## polar orthorhombic (Pca21) Hf0.5Zr0.5O2 with Sc on 6.25% of the cation sites and compensating vacancies on 1.56% of the O sites, (001)-oriented film, ε = +3% (biaxial), one Hf15Zr15Sc2O63 special quasirandom structure, monodomain, x1 along the long cell axis, x3 along P referenced to fluorite
LDA results
remark: not checked against measurements
stiffness tensor element c44: 79 GPa
stiffness tensor element c55: 66 GPa
stiffness tensor element c66: 95 GPa

## am-InGaZnO4, In atom (bonded to 6 O; to 5 O without the defect; 2.78 Å from the defect) at interstitial H (charge -1; as a hydroxyl; nearest metals Zn at 2.2 Å, Zn at 2.4 Å, In at 2.8 Å, Ga at 2.9 Å and Zn at 3.1 Å)
r2SCAN results
remark: not checked against measurements; a learned potential made the glass; metals trap two of the electrons, and in HSE06 such forms are almost never as stable as charge +1; includes a lasting rearrangement of the glass; without the cell's charged background, about 0.2 eV higher per unit of positive charge; with the core hole its sign may differ
initial-state ΔBE(In 1s) vs. the In mean in the defect-free film: -0.20 eV
change in the atom's initial-state In 1s binding energy on introducing the defect: 0.07 eV

## Ge(OH)3-OGe(OH)3 + HF2⁻ + NH4⁺ reaction (aqueous, Ge-O cleavage, GeO2 cluster model), 3 additional explicit water molecules, 1 M preassociated etchant, associative pathway
LC-ωPBE-D3(BJ)/SMD//B3LYP-D4 results
remark: this method missed its lab check; in ωB97M-V/SMD it lies below a neighboring minimum, so is no barrier from that side
relative Gibbs energy of TS2 (hydrogen transfer, 25 °C, separated reactants as zero): 10.7 kJ/mol

## B–Ba pair (neutral atoms, isolated), pair potential normalized to the Coulomb repulsion of the bare nuclei, lowest electronic state obtained
scalar-relativistic r2SCAN results
remark: not checked against measurements
screening function Φ(R = 1 Å): 0.0155
screening function Φ(R = 1.1 Å): 0.0112
screening function Φ(R = 1.2 Å): 0.00790
screening function Φ(R = 1.3 Å): 0.00550
screening function Φ(R = 1.4 Å): 0.00378
screening function Φ(R = 1.5 Å): 0.00252

## Ti segregant at the Σ3 (112)[1-10] STGB in bcc Mo, substitutional at the most compressed Mo site, one solute per 0.73 nm²
r2SCAN results
remark: this method missed its lab check
E_seg vs. substitutional solute in bulk Mo (E_seg < 0: segregation favored): 0.17 eV

## gas-phase reaction AlMe2(nPr) → AlHMe2 + propene
transition-state theory on PBE0-D3(BJ) results
remark: not checked against measurements; the saddle lies below the separated products
log10 k∞ (s⁻¹) at 200 °C: -0.1
log10 k∞ (s⁻¹) at 300 °C: 2.1
log10 k∞ (s⁻¹) at 400 °C: 3.7

## wurtzite AlN with 33.3% La on the cation sublattice, (0001) film, biaxial strain ε = -3%, one quasi-random cation arrangement in an Al32La16N48 cell
r2SCAN+rVV10 results
mean qB(Al): 2.47 e
mean qB(La): 1.78 e
mean qB(N): -2.24 e

## CuAl(1 1 0) slab in C2/m, monoclinic, outer planes as cut: Al/Cu/Al/Cu at depths of 0.0/0.5/0.8/1.0 Å, axes: 12.1 × 4.1 × 6.9 Å
RPBE//rev-vdW-DF2 results
remark: not checked against measurements
surface energy (at mid-range chemical potentials): 1.28 J/m^2

## gas-phase dissociative electron attachment e⁻ + Ta(NtBu)(NH2) → Ta(NtBu)⁻ + NH2
r2SCAN-D4//ωB97X-D3(BJ) results
remark: not checked against measurements
thermochemical threshold Eth(0 K): 3.54 eV

## oxygen vacancy near the a-SiO2/a-InGaZnO4 interface, 6.3 Å into the amorphous InGaZnO4 from interface 2, total charge +1, reaction: H in the O vacancy → the vacancy + H on a nearby anion
r2SCAN results
remark: one path at one site in one model; only H's modes are counted; not checked against measurements
ΔZPE of the forward barrier for H: -0.058 eV
zero-point correction to the forward migration or reaction barrier for ²H: -0.041 eV
zero-point correction to the reverse barrier with hydrogen: -0.184 eV
ZPE(transition state) − ZPE(final state) for deuterium: -0.130 eV
zero-point energy correction to the reaction energy, with hydrogen: 0.126 eV
ZPE correction to the reaction energy (D): 0.089 eV

## porous OSG (SiCOH) network of composition Si27C18O45H54 with three Si atoms for every two methyl groups, reaction Si-O + NH3 → Si-NH2 + H-O of one molecule with one Si-O bond, at one 1.63 Å bond picked for a low product, with the attacked Si bonded to 3 O and 1 C, and the leaving O to 2 Si at an angle of 138° to the bond, at the transition state
r2SCAN+rVV10 results
remark: the glass is a bond-switching model
net Bader charge of the silicon atom under attack: 3.13 e
net atomic charge of the leaving O from Bader analysis: -1.56 e
partial charge (Bader) on the molecule's N: -1.46 e
Bader charge q(H) of the transferred atom: 0.57 e

## SiFI3* → SiI3* + F* on the Si-terminated tetragonal MoSi2(112) surface
harmonic transition-state theory on rev-vdW-DF2 results
remark: this method missed its lab check on barriers; the path may rise further; a lower path, on which other bonds change too, may exist; the barrier may be far too high, as the path may not begin at the reactant's lowest pose; only an estimate, as no saddle converged
log₁₀(k_−1/s⁻¹), reverse step, per site with θ = 1 for each reacting adsorbate, T = 300 °C: -7.3
log10 of the probability of reaction per surface impingement from the gas at 300 °C: -6.1